DFT results

transition-state theory on ωB97M-V//r2SCAN+rVV10 predicts that the reaction [C2H2N3]* + Ru(EtCp)2 → EtCp* + [C2H2N3]Ru(EtCp) (Ru(EtCp)2 = bis(ethylcyclopentadienyl)ruthenium) at a full inhibitor layer of 1,2,4-triazole (bound by triazole + OH* → C2H2N3* + H2O; 3.4 per nm²) on amorphous SiO2 with 4.1 OH per nm² (1.45 nm² cell, gas at 10 Pa) (remark: not checked against measurements; a higher saddle may lie on the way; from a constrained structure, not a true saddle; one patch of a glass that a learned potential made; the by-product is still bonded; the slab has a lower form; with estimated vibrations) has a log10 of the net rate per site in s⁻¹, ignoring competing reactions (150 °C) of -33.9, a log10 of the net rate per site in s⁻¹, ignoring competing reactions (250 °C) of -28.1 and a log10 of the net rate per site in s⁻¹, ignoring competing reactions (350 °C) of -24.1.